compound	space group	case	functional	remark	result
the reaction IrCl3* + SiH3* → IrCl2* + SiH3Cl* on Si-terminated IrSi(011) (axes b < a < c)	-	-	rev-vdW-DF2	this method missed its lab check; a bond is so stretched that an adsorbate may be little more than its pieces; the path may rise further; the path may not begin at the reactant's pose; only an estimate, as no saddle converged; the top lies below the separated reactants or products	activation barrier from the separately adsorbed reactants -0.10 eV
antipolar Pbca-Hf0.5Zr0.5O2 with 25% of the host cations replaced by titanium	-	zero external stress, random alloy modelled by one Hf12Zr12Ti8O64 SQS	r2SCAN+rVV10	-	volume per cation site 31.88 Å³
m-ZrO2 (-111) slab in vacuum (P21/c, 5 cation layers)	-	pristine surfaces, 2D lattice optimized, areas of the initial as-cut cell	PBEsol on r2SCAN+rVV10 geometries	not checked against measurements	surface energy (mean of both faces) 1.03 J/m²; energy relative to the bulk monoclinic (P21/c) phase 286.5 meV per cation; magnitude of the difference between its faces' vacuum levels 0.00 eV
TiAl	P4/mmm	coherent twin boundary on (111), under 3% compressive strain along the plane's normal, counting the work against that constant stress	RPBE on r2SCAN geometries	not checked against measurements	fault energy 60.5 mJ/m²
GaN(0001) with an overlayer of Al2O3	-	O atom (bonded to 3 Al at 1.77 to 1.84 Å; 1.1 Å into the amorphous Al2O3 from the interface at the N face (000-1) of GaN) in a stack	HSE06 ΔSCF	atoms' shifts narrowly missed their lab check; one small model of the interface; the glass has partly ordered	core-level O 1s binding-energy shift (relative to the mean line inside the amorphous Al2O3) 0.21 eV
gas-phase dissociative electron attachment e⁻ + Cu(OH)(Me-amd) → Cu(OH) + Me-amd⁻	-	Me-amd: N,N'-dimethylacetamidinato	PBE0-D3(BJ)//ωB97X-D3(BJ)	not checked against measurements	thermochemical threshold energy at 0 K 1.21 eV
interstitial O in a-InGaZnO4 at a reduced density of 5.24 g/cm³	-	site that at defect charge 0 hosts a peroxo group, with two O–In bonds of 2.15 and 2.43 Å from one O and two of 2.15 and 2.23 Å from the other	DD-PBE0	a learned potential made the glass; not checked against measurements, and a related check on crystals missed; one site in one model; includes a lasting rearrangement of the glass	transition level below conduction band (0/-2) 1.58 eV; transition level above valence band (0/-2) 2.26 eV
K–Ga pair (neutral atoms, isolated)	-	lowest-lying state found, central collision (b = 0), energy in the centre-of-mass frame	scalar-relativistic r2SCAN	not checked against measurements	distance of closest approach (at 1000 eV) 0.518 Å; distance of closest approach (at 3000 eV) 0.3469 Å
c-BN	-	nitrogen–boron divacancy, charge -1, spin 1/2, about Cs symmetry, nucleus: N with 4 B at 1.56 to 1.59 Å, 2.45 Å from the atom with the most spin, mean of 2 alike	r2SCAN on HSE06 geometries	-	quadrupole coupling eQVzz/h of ¹⁴N 0.14 MHz; net spin on the atom (in its Voronoi cell) 0.038 electrons
gas-phase reaction Nb(OEt)5 + NH3 → Nb(NH2)(OEt)4 + EtOH	-	-	ωB97M-V//PBE0-D3(BJ)	not checked against measurements; the saddle lies below the separated products; the barrier from the reactants' complex may be much higher	activation enthalpy at 298 K (one step, from separated reactants) 17.5 kJ/mol; Gibbs energy of activation at 298 K and 1 bar (one step, from separated reactants) 67 kJ/mol; Gibbs energy of activation at 500 K and 1 bar (one step, from separated reactants) 100 kJ/mol; Gibbs energy of activation at 700 K and 1 bar (one step, from separated reactants) 133 kJ/mol
gas-phase oxidative addition MoCp(CO)(NO) + SiH2Cl2 → MoH(SiHCl2)Cp(CO)(NO)	-	-	r2SCAN-D4//ωB97X-D3(BJ) (ωB97X-V for some structures)	the same calculation in ωB97M-V missed its lab check on transition metals' reaction enthalpies; the bond is only partly broken in the product	reaction enthalpy at 298 K -176.1 kJ/mol
pristine molybdenum (110) substrate	-	C atom (in C8H10O2Ru; bonded to 3 C and Ru; one of 2 alike) of reacted tricarbonyl(2,3-dimethylbutadiene)ruthenium (split into C8H10O2Ru (on Mo) and CO (on Mo)), adsorbed at an areal density of 0.89/nm²	PBEsol ΔSCF on r2SCAN+rVV10 geometries	not checked against measurements; other products may be lower; a charge-transfer final state, so the main line may lie higher	core-level C 1s binding-energy shift (relative to C bonded to 3 C and Ru in gaseous Ru(dmbd)(CO)3, after adding the adsorbate-free surface's work function) -1.55 eV
silicon (100) surface in the 2×1 reconstruction with one hydrogen atom at each end of every dimer	-	etch step (*O)(*Si)(*SiH)SiH + HCl(g) → (*O)(*SiH)SiHCl + *SiH (HCl breaking the Si-Si back bond; O inserted in one of its back bonds), computational cell spanning 1.18 nm² in the surface plane	rev-vdW-DF2//r2SCAN+rVV10	not checked against measurements	adsorption energy before reaction (negative if bound) -0.17 eV; reaction energy (from the separated reactants to the product) -0.84 eV
AuCu3-type YIn3	Pm-3m	-	r2SCAN with spin–orbit coupling + Boltzmann transport	the same calculation in r2SCAN missed its lab check	phonon-limited resistivity at 295 K 14.2 μΩ cm; phonon-limited resistivity at 373 K 17.7 μΩ cm; phonon-limited resistivity at 673 K 31.1 μΩ cm
gas-phase reaction Hf(NHEt)(NMe2)3 → Hf(NH2)(NMe2)3 + C2H4	-	-	CCSD(T)//PBE0-D3(BJ)	not checked against measurements	activation enthalpy at 298 K (one step) 274.9 kJ/mol
gas-phase ion-pair formation e⁻ + Se(vinyl)Cl → SeCl⁻ + C2H3⁺ + e⁻	-	-	r2SCAN-D4//ωB97X-D3(BJ)	not checked against measurements	thermochemical threshold energy at 0 K 9.32 eV
one germanium atom adsorbed on a graphene sheet	-	-	r2SCAN+rVV10	-	distance to the nearest C atom (at the easiest hop's saddle) 2.50 Å; height above the clean surface's outermost atom (at the easiest hop's saddle) 2.52 Å; Bader charge (at the easiest hop's saddle) 0.14 e; magnitude of its Hirshfeld spin moment (at the easiest hop's saddle) 1.45 μB
amorphous In-Ga mixed oxide with a molar In-to-Ga ratio of 3:1	-	O atom (neighbours In at 2.04 Å (which has 4 O), In at 2.06 Å (5 O), In at 2.09 Å (5 O); 2.54 Å from the defect) at an O vacancy (charge 0; the missing O was bonded to 2 In and 1 Ga; nearest metals Ga at 1.6 Å, In at 2.2 Å, In at 2.6 Å, Ga at 3.0 Å and In at 3.6 Å), broadening of 1 eV, energy axis shifted so the ZnO peak matches experiment	LAK with a full core hole on r2SCAN geometries	such values missed their lab check; a learned potential made the glass	onset of the O K-edge absorption (where the cross-section reaches 0.25 Mb) 531.12 eV; centroid of the O K-edge absorption (over 528 to 548 eV) 538.24 eV; peak energy of the O K-edge absorption (1st of 2 peaks) 533.2 eV; peak energy of the O K-edge absorption (2nd of 2 peaks) 541.8 eV
silanol-terminated SiO2 (α-cristobalite, (101) face) with 4.9 single ≡Si–OH sites per nm²	-	O atom (in C6H15HfO3; bonded to C and Hf; one of 3 alike) of the adsorbed product of the step O-H* + Hf(OEt)4 → O-Hf(OEt)3* + EtOH, adsorbed at an areal density of 0.61/nm²	r2SCAN ΔSCF on r2SCAN+rVV10 geometries	not checked against measurements; the product may have lower forms	core-level O 1s binding-energy shift (relative to O bonded to C and Hf in gaseous Hf(OEt)4) 0.06 eV; initial-state part of the O 1s shift (relative to O bonded to C and Hf in gaseous Hf(OEt)4) 0.64 eV; final-state (screening) part of the O 1s shift (relative to O bonded to C and Hf in gaseous Hf(OEt)4) -0.58 eV
amorphous In-Ga-Zn oxide (In:Ga:Zn = 5:1:6)	-	H atom (neighbours Zn at 1.68 Å (which has 4 O), Zn at 1.99 Å (4 O); nearest O at 2.35 and 2.55 Å) at interstitial H (charge 0; as H on metal; nearest metals Zn at 1.7 Å, Zn at 2.0 Å, Zn at 2.5 Å, In at 2.6 Å and Zn at 3.0 Å)	r²SCAN	a learned potential made the glass; the structure isn't a minimum in HSE06; this form is never the stable one in HSE06	isotropic ¹H hyperfine coupling 618 MHz; principal ¹H hyperfine value (smallest in size) 616 MHz; principal ¹H hyperfine value (middle in size) 618 MHz; principal ¹H hyperfine value (largest in size) 619 MHz
dissociative (e,2e) reaction of gas-phase MoHF3 leading to neutral MoF3 and the H⁺ ion	-	-	PBE0-D3(BJ)//ωB97X-D3(BJ)	not checked against measurements	thermochemical threshold energy at 0 K 16.00 eV
Hf	No. 194	N–vacancy complex, vacancy creation plus N insertion from a N2 gas reservoir, N–Hf coordination number 5	RPBE on rescaled r2SCAN geometries	not checked against measurements; a site further from the vacancy may bind it more	solution energy (without zero-point energy) -0.75 eV; solution energy (with zero-point energy from r2SCAN) -0.73 eV
monoclinic Ga2O3	-	H at an interstitial site next to a missing O atom, charge +1, on the O site with 3 Ga at 1.84 to 1.94 Å, atom: Ga with 5 O at 1.90 to 2.02 Å, 2.1 Å from the defect	HSE06 ΔSCF on r2SCAN geometries	such values missed their lab check, which had only other elements; the H fills the vacancy	core-level Ga 2p binding-energy shift (relative to the same site in the perfect crystal) 0.81 eV; core-level Ga 2p binding-energy shift (relative to the mean over Ga's sites in the perfect crystal) 0.77 eV
OH-terminated α-Al2O3(0001) with a bridging OH density of 15.3 nm⁻²	-	ordered monolayer of the aminosilane C12H29NSi (O-H* + R-SiMe2(NMe2) → O-SiMe2R* + HNMe2, R = octyl), Γ = 2.56 molecules nm⁻², 2/cell	optB88-vdW on rev-vdW-DF2 geometries	this kind of calculation missed its lab check; such changes were mostly too negative	change in work function on coating (the step in the vacuum level, with no band bending) 0.33 eV
adlayer of Cp on Si-terminated C49-TiSi2(021) (axes a < c < b)	-	1.9 nm² of surface per periodic cell	rev-vdW-DF2	-	work function (3.7 per nm²) 4.33 eV; mean Bader charge per adsorbate (3.7 per nm²) -0.61 e; work function (4.2 per nm²) 4.18 eV; mean Bader charge per adsorbate (4.2 per nm²) -0.62 e; work function (4.7 per nm²) 4.26 eV; mean Bader charge per adsorbate (4.7 per nm²) -0.79 e
Y dopant on the Zr site at the 180° (100) domain wall in orthorhombic Pca2_1 ZrO2	-	defect of charge -1 at (0, 0, 0) in paraelectric parent coordinates, one per 51 Å² of wall, tetragonal pattern unreversed, polar layers unshifted	HSE06 on r2SCAN+rVV10 geometries	not checked against measurements; uncorrected for its images' field, which can attract the wall	size of its energy difference between the two domains 0.003 eV
hydroxyl-covered monoclinic HfO2(-111) with OH densities of 2.3 nm⁻² (terminal) and 2.3 nm⁻² (bridging)	-	Se atom (in HSe; bonded to H, and to Hf of the surface; accepting an H bond from O) of reacted H2Se (split into HSe (on Hf) and H (on O)), adsorbed at an areal density of 0.76/nm²	r2SCAN ΔSCF on r2SCAN+rVV10 geometries	its lab check passed, but had no case like this; its calibration, in a metal, may not carry over; other products may be lower	core-level Se 3d5/2 binding energy (from the vacuum level of the adsorbate-free surface, calibrated to one measured line) 59.01 eV
WS2	-	S PKA, 2H polytype, bonded to 3 W, 150-atom cell at 0 K, at r2SCAN+rVV10's lattice, kicked about 3° off the line of one of its bonds, away from that neighbour, 98° from pointing at a bonded neighbour, 133° from the c axis, on a line that passes 0.3 Å from the S atom 4.8 Å ahead	r2SCAN molecular dynamics	not checked against measurements; from the kinematics of one head-on collision with a free atom	minimum H ion energy to give the threshold recoil (for any lasting damage) 80.5 eV; minimum He ion energy to give the threshold recoil (for any lasting damage) 24.1 eV; minimum B ion energy to give the threshold recoil (for any lasting damage) 12.6 eV; minimum F ion energy to give the threshold recoil (for any lasting damage) 10.2 eV; minimum Ar ion energy to give the threshold recoil (for any lasting damage) 9.64 eV; minimum As ion energy to give the threshold recoil (for any lasting damage) 11.3 eV
wurtzite AlN with 33.3% Y on the cation sublattice	-	0 GPa, Al32Y16N48 quasirandom supercell, single configuration, one polar domain	PBEsol	not checked against measurements	elastic constant C11 245 GPa; elastic constant C12 131 GPa; elastic constant C13 120 GPa; elastic constant C33 208 GPa; elastic constant C44 73 GPa
gaseous SiMe2(OEt)⁻	-	singlet, anion of: ethoxodimethylsilicon	ωB97X-D3(BJ)	-	zero-point energy 3.880 eV
amorphous In-Ga-Zn-O (In:Ga:Zn = 4:2:3)	-	O atom (neighbours Ga at 1.84 Å (which has 4 O), Ga at 1.84 Å (4 O), In at 2.20 Å (6 O)), quenched sample no. 3, free of defects	r2SCAN ΔSCF	not checked against measurements; a learned potential made the glass	core-level O 1s binding-energy shift (relative to its element's mean in the defect-free film) 0.35 eV
an O vacancy with added 2 H near the interface of amorphous HfO2 on amorphous InGaZnO4	-	2.4 Å into the amorphous InGaZnO4 from interface 1	HISS	one site in one model; one charge is only metastable; the glass itself may hold the carrier; the passivant doesn't stay bonded at the defect; includes a wider rearrangement of the stack; the same calculation in HSE06 missed its lab check	transition level above valence band of amorphous InGaZnO4 (+4/+2) 3.73 eV